First-principles data

## H3Sn2PCO3Cl2 (P-1), As_C center, 1 in 4
r²SCAN+rVV10 results
substitution energy E_sub: 3.48 eV

## CuMnSeTe (Cm), neutral Va_Se center, 32-atom cell
GGA-PBEsol results
N(E) within ~0.4 eV of E_F: 0.546 states/eV per atom
spin polarization near the Fermi level: 0.84 %
total magnetic moment per cell: 0.551 μB
largest local spin magnetic moment μ_spin: 4.136 μB

## Cs4Pb4I7Cl5 (Pm)
PET-MAD-S 1.6 (machine-learned potential) results
enthalpy of formation: -1.52 eV atom⁻¹

## AuIn (P21/m), neutral In vacancy, 24-atom cell, Au-rich
r²SCAN results
defect formation energy: 0.68 eV

## InGa3BP5 (R3m), (11-20) surface, 5.7 Å film
HSE results
remark: doubtful: the cells may differ in a second way, such as a distortion that only some of them made, so their differences needn't come from the stated change
surface energy per unit area: 0.60 J/m²

## RuIr3O8 (R-3), neutral Va_O center (next to 2 Ir and 1 Ru), 24-atom cell
PBEsol+DMFT results
largest lasting magnetic moment of any d shell in the paramagnetic regime: 0.401 μB
largest equal-time local magnetic moment of any d shell: 1.528 μB

## W2SnS5Te (Cm), 2D form, 1 layer
MS-PBEl results
remark: doubtful: it includes the strain energy of another functional's geometry
enthalpy of formation: -0.31 eV atom⁻¹

## IrPt11Ag4 (P4/mmm), middle pair
r²SCAN results
cell length a: 7.939 Å
lattice parameter c: 7.895 Å
minimum Ir–Ir separation: 3.947 Å

## Li2GeF6 (P42/mnm)
rev-vdW-DF2 results
remark: doubtful: it includes the strain energy of another functional's geometry
enthalpy of formation: -2.74 eV atom⁻¹

## Ti2BN (Cmcm), (100) surface, 6.2 Å film
DFT-LDA results
remark: doubtful: it includes the strain energy of another functional's geometry
surface energy per unit area: 3.40 J/m²

## ordered Mg0.25Zn0.75S (P3m1)
r²SCAN results
cell length a: 3.853 Å
lattice parameter c: 25.28 Å

## orthorhombic AgAlO2, vanadium atom occupying a silver lattice site, 1 in 8
r²SCAN results
remark: doubtful: the moment doesn't fit the electron count, so bands are partly filled on this k-mesh
total magnetic moment per cell: 2.993 μB
largest local spin magnetic moment μ_spin: 2.369 μB